GGA-PBEsol predicts that ilmenite-type zinc metasilicate (space group R$\bar{3}$) has a ρ of 5.222 g/cm³, a mean nearest-neighbour (NN) spacing of 1.817 angstrom, an a-axis lattice constant of 4.759 angstrom, a cell length c of 13.76 angstrom and an average Si-site bond length (6 nearest neighbors) of 1.796 angstrom. When it is measured, the density is 5.253 g/cm³ (ilmenite, X-ray density, powder X-ray diffraction) and a = 4.746, c = 13.757 Å (ilmenite).
GGA-PBE gives MoReC$_{2}$Se$_{2}$ (space group P2/m) (on the lattice of MoCrC2Se2) a mean density of states in a window of roughly ±0.2 eV centred on E$_{F}$ of 0.326 states/eV per atom.
optB88-vdW predicts that Na$_{9}$Pb$_{4}$ (space group Cmcm) (remark: doubtful: it includes the strain energy of another functional's geometry) has a formation energy from the elements of -0.20 eV/atom. Measurements on Na9Pb4 (P63/mmc) find a formation enthalpy of -272 kJ/mol (298 K).
PET-MAD-S 1.6 (machine-learned potential) predicts that Mg4SiGe (space group R-3m) (+0.8% biaxial strain in the (0001) plane) has a ΔE vs. the undeformed cell of 1.127 meV/atom and a ⟨σ$_{∥}$⟩ (tension positive) of 1.043 GPa.
LDA predicts that ordered Ta$_{0.5}$Nb$_{0.5}$P (space group C2) (+0.5% biaxial strain in the (010) plane) has a ΔE vs. the undeformed cell of 1.008 meV/atom and a ⟨σ$_{∥}$⟩ (tension positive) of 2.098 GPa.
GGA-PBEsol gives CuAlAsCl (space group R3m) (+2.4% biaxial strain in the (0001) plane, other dimensions held) a harmonic mean of the directional hole effective masses of 0.353 m_0, a ΔE vs. the undeformed cell of 9.668 meV/atom and a ⟨σ$_{∥}$⟩ (tension positive) of 3.011 GPa.
rev-vdW-DF2 predicts that zirconium trichloride (ZrCl$_{3}$) (space group P6$_{3}$/mcm) (-1.2% biaxial strain in the (10-10) plane) has a calculated bandgap of 0.00 eV.
GGA-PBE gives ordered PbS$_{0.75}$Se$_{0.25}$ (space group Cmmm) (-3% biaxial strain in the (001) plane) a cell volume per atom of 26.8 Å³/atom.
HSE06 predicts that Pb$_{2}$SnTiO$_{6}$ (space group Pm) has a calculated bandgap of 3.13 eV.
GGA-PBEsol gives BaSrHf2O6 (barium strontium hafnium oxide) (space group P4/mmm, no. 123) (uniaxial strain ε = -2.4% along [001]) a ΔE vs. the undeformed cell of 9.365 meV/atom and a uniaxial tensile stress (negative in compression) of -9.029 GPa.
r²SCAN gives NbW (space group I4$_{1}$/amd) (remark: doubtful: it includes the strain energy of another functional's geometry) a ΔE relative to the Cmmm configuration of 0.649 meV/atom.
r²SCAN gives MoSSe (space group P63mc) (+2.4% biaxial strain in the (0001) plane) a calculated minimum direct energy gap of 1.457 eV.
GGA-PBEsol gives KInP$_{2}$S$_{7}$ (space group C2) (+3% biaxial strain in the (010) plane, other dimensions held) a m$_{e}$* of 1.14 m_0.
r²SCAN predicts that HfWSi$_{4}$ (space group Amm2) (on the lattice of TiWSi4) has a mean density of states in a window of roughly ±0.2 eV centred on E$_{F}$ of 0.392 states/eV per atom.
r2SCAN+D3(BJ)-ATM predicts that beta-GaAlO$_{3}$ has a cell volume per atom of 10.0 Å³/atom.
HSE06 gives LiBiTi$_{2}$O$_{6}$ (space group R3) (+1% biaxial strain in the (0001) plane) a calculated bandgap of 4.06 eV.
PET-OMat-S (machine-learned potential) gives Hf$_{2}$Ta$_{3}$C$_{5}$ (space group R$\bar{3}$m) (+1% uniaxial strain along [1-100], other dimensions held) a ΔE vs. the undeformed cell of 1.839 meV/atom and a uniaxial tensile stress (negative in compression) of 4.979 GPa.
GGA-PBEsol predicts that GaAl$_{3}$B$_{2}$N$_{6}$ (space group P3m1) has a cell volume per atom of 9.1 Å³/atom.
GFN1-xTB (tight binding) predicts that ordered Ge$_{0.25}$Si$_{0.75}$ (space group Cm) (-2% uniaxial strain along [001]) (remark: doubtful: the gap is so narrow that the bands may be inverted) has a m$_{e}$* of 0.32 m_0.
LDA predicts that alpha-alane (AlH$_{3}$) has a m$_{e}$* of 0.31 m_0.
revTPSS gives TeMoO$_{6}$ (space group Amm2) (remark: doubtful) a mean density of states in a window of roughly ±0.2 eV centred on E$_{F}$ of 0.090 states/eV per atom.
PET-OMat-S+D3(BJ) (machine-learned potential) gives ordered AlTe0.25Se0.25S0.5 (space group P3m1, trigonal) (remark: without LO-TO splitting) a maximum zone-center phonon frequency (no LO-TO splitting) of 464 cm-1.
SevenNet-0 (machine-learned potential) gives NaLaHf$_{2}$O$_{6}$ (space group I$\bar{4}$2m) (+1% biaxial strain in the (110) plane) a ΔE vs. the undeformed cell of 2.892 meV/atom and a ⟨σ$_{∥}$⟩ (tension positive) of 3.382 GPa.
GGA-PBE gives Na2SrSnO4 (space group P-6m2) (-1.6% uniaxial strain along [0001]) (remark: doubtful: the gap is so narrow that the bands may be inverted) a m$_{e}$* of 0.44 m_0.